With DD-PBE0 on HSE06 geometries, we obtain for B on Al's site next to Si on Al's site in wurtzite AlN (space group P63mc) (charge 0, spin 1/2, about C1 symmetry, nucleus: Al with 4 N at 1.88 to 1.93 Å, 2.48 Å from the atom with the most spin) (remark: the isotropic part lacks core polarization) a ²⁷Al Fermi contact coupling A_iso of -10.5 MHz and a ²⁷Al anisotropic hyperfine constant b (A∥ = a + 2b) of 5.72 MHz.

With hybrid DFT (HSE06), we obtain for an oxygen divacancy (V_O–V_O) in theta-Al₂O₃ (charge -1, spin 1/2, on the O site with 3 Al at a mean 1.83 Å and the O site with 3 Al at a mean 1.79 Å, about C1 symmetry, nucleus: Al with 6 O at 1.84 to 2.04 Å, 5.28 Å from the atom with the most spin) (remark: the isotropic part lacks core polarization) a ²⁷Al Fermi contact coupling A_iso of 43.3 MHz and a ²⁷Al anisotropic hyperfine constant b (A∥ = a + 2b) of 0.55 MHz.